DFT results

Within r2SCAN+U shifted to the HSE06 gap, triclinic LiTiO2 [P-1] is found to have a theoretical absorption onset relative to the band gap of 0.35 eV, a direct absorption onset at α = 10 μm⁻¹ of 2.40 eV, a coefficient of direct absorption for 589 nm light of 5.8 per μm and a limiting efficiency of a 0.5-micrometre-thick solar cell based on the direct absorption spectrum of 21.4 %.
Within DFT (r2SCAN), tetragonal LaCuZnGa2 [I-4m2] is found to have an incompressibility of 86 GPa.